First-principles data

We ran r2SCAN on monoclinic HfTi5C3 (C2/m) and found that its ρ is 6.11 g/cm^3, its decomposition energy (negative if stable) is 55 meV per atom, its cohesion energy is 6.55 eV atom⁻¹ and its DOS at E_F is 0.60 per eV per atom.

We ran r2SCAN+U+rVV10 on MnSc2O4 (Fd-3m) and found that its net spin moment is 0.00 μB per atom.

We ran r2SCAN on monoclinic HfZrO4 (P21/c) and found that its high-frequency dielectric constant is 4.91, its lowest zone-centre optical mode frequency is 90 cm^-1 and its top of the phonon spectrum at Γ with the LO–TO correction applied is 786 cm^-1.

We ran r2SCAN on orthorhombic ZnSiO3(110) (Cmme) and found that its E_surf is 0.97 J/m^2.

When tetragonal Th3Ta2N7(110) (I4/mmm) is calculated with r2SCAN, the E_surf is 1.11 J/m^2.

We ran HSE06 on monoclinic Li2HfTe3 (C2/m) and found that its calculated smallest valence-to-conduction band separation at the same k-point is 1.25 eV.

We ran r2SCAN+rVV10 on TlGeCl3 (Pc) and found that its decomposition energy (negative if stable) is 22 meV per atom.

When monoclinic BaB2O4 (P21/c) is calculated with r2SCAN+rVV10, the net spin moment is 0.00 μB per atom.

We ran r2SCAN on 3R-AgFeO2 and found that its bulk modulus is 148 GPa.

When hexagonal Nb2IrAl3 (P63/mmc) is calculated with r2SCAN, from the Fermi surface, the mean plasma frequency is 2.95 eV.

We ran r2SCAN on orthorhombic YAu3(131) (Cmcm) and found that its E_surf is 1.01 J/m^2.

When tetragonal Fe5AsTe3(001) (P4mm) (slab: large) is calculated with RPBE, the DFT-RPBE adsorption energy E_ads of H is 0.38 eV, the DFT-RPBE CO adsorption energy is -0.97 eV and the E_ads(H) − E_ads(CO) (RPBE) is 1.35 eV.

When tetragonal TlAuS2 (P4212) is calculated with r2SCAN, the bulk modulus is 28 GPa.

When orthorhombic Tl4RhRu3O14 (Pmma) is calculated with r2SCAN (remark: the magnetic order is undecided), the maximum atomic magnetic moment μ_max is 1.22 Bohr magnetons, the magnetic polarization J is 0.00 T, the magnitude of the spin polarisation P at the Fermi energy is 0.00 % and the energy advantage of parallel spin alignment over the best alternative arrangement is -11 meV per magnetic atom.

We ran r2SCAN+rVV10 on Hf8HgGa2C4Bi4 (Pmm2) and found that its ρ is 11.12 g/cm^3, its decomposition energy (negative if stable) is 36 meV per atom, its cohesion energy is 6.01 eV atom⁻¹ and its DOS at E_F is 0.29 per eV per atom.

We ran r2SCAN on tetragonal BaLaHf2N4(001) (P4/nmm) and found that its work function φ is 2.36 eV.

When the (10-13) surface of Hf2BP (P63/mmc) is calculated with r2SCAN, the E_surf is 2.21 J/m^2.

When MgHgCdZnTe4 (I-4) is calculated with HSE06+D3, the cell volume per atom is 31.5 Å^3/atom.

We ran r2SCAN+rVV10 on trigonal Sm2Mg2NiCuBi4(10-16) (P3m1) and found that its E_surf is 0.83 J/m^2.

When tetragonal FeRh2Zn(001) (P4/mmm) is calculated with r2SCAN, the work function φ is 4.37 eV.

We ran PBEsol on trigonal YGe15Si2 (P-3m1) and found that its ΔE_f is -0.07 eV atom⁻¹.

When V2W2IrPt3 (I-4m2) is calculated with r2SCAN, the ΔE_f is -0.43 eV atom⁻¹.

We ran r2SCAN on orthorhombic KSr2Ir6Si6 (Fmmm) and found that its net spin moment is 0.00 μB per atom.

When orthorhombic LaRu2B2 (Fddd) is calculated with r2SCAN+rVV10, the rigidity modulus is 59 GPa and the Young's modulus (Y) is 160 GPa.